Computed values

RPBE predicts that S substituting for Al at the coincidence interface of Al-terminated θ-CuAl2(001) with Ti(0001) (Γ = 1/1.08 atoms/nm², 3:15 interface supercell, twisted by 15°, Ti lattice strained 0.1% and -3.6%) (remark: not checked against measurements; an idealized interface, with no sites tried inside the Ti; the partner has distorted; a lower, rearranged form isn't counted; the interface was relaxed in a higher electronic state; the solute relaxes over 1 Å off that site) has an impurity segregation energy at the most favourable site with respect to a substitutional lattice site in bulk CuAl2 (negative = exothermic) of -1.72 eV.
r2SCAN meta-GGA gives Al substituting for Cu at the coincidence interface of Al-terminated θ-CuAl2(001) with TiN(001) (0.72 nm² per antisite atom, 1:4 surface unit cells, rotation angle 0°, misfit strains of 0.3% and 0.3% taken up by TiN) (remark: not checked against measurements; an idealized interface, with no sites tried inside the TiN) an impurity segregation energy at the most favourable site with respect to a substitutional lattice site in bulk CuAl2 (negative = exothermic) of 0.32 eV.
RPBE predicts that W on the Al site at the (112)[1-10] symmetric tilt grain boundary in θ-CuAl2 (solute coverage of one atom per 0.83 nm²) (remark: not checked against measurements) has an impurity segregation energy at the most favourable site with respect to a substitutional lattice site in bulk CuAl2 (negative = exothermic) of -0.61 eV.
DFT (PBEsol) predicts that Al substituting for Cu at the metastable form of the coincidence interface of Al-terminated θ-CuAl2(001) with Ta-terminated WC-type TaN(0001) (one antisite atom per 1.08 nm², matched at 3:15 surface cells, rotated by 15°, TaN strained by 0.1% and -3.7%) (remark: not checked against measurements; an idealized interface, with no sites tried inside the TaN; the clean interface may be only metastable) has an impurity segregation energy at the most favourable site with respect to a substitutional lattice site in bulk CuAl2 (negative = exothermic) of -1.06 eV.
r²SCAN+rVV10 predicts that Si substituting for Al at the coincidence interface of Al-terminated θ-CuAl2(001) with two sheets of graphene (solute density one per 1.08 nm², 3:20 coincidence cell, 15° rotation, graphene strained by 3.5% and -0.4%) (remark: not checked against measurements; an idealized interface, with no sites tried inside the graphene) has an impurity segregation energy at the most favourable site with respect to a substitutional lattice site in bulk CuAl2 (negative = exothermic) of -0.26 eV.
r2SCAN meta-GGA gives Si substituting for Cu at the coincidence interface of Al-terminated θ-CuAl2(001) with O-terminated α-quartz SiO2(0001) (solute at an Cu site, 2.3 Å from the interface plane, 1.08 nm² of interface per solute atom, matching 3:5 surface unit cells, rotated 15°, SiO2 at 3.5% and -0.4% strain) (remark: not checked against measurements; an idealized interface, with no sites tried inside the SiO2; the partner has distorted) a solute binding energy relative to a substitutional site in bulk CuAl2, negative if bound of -0.22 eV.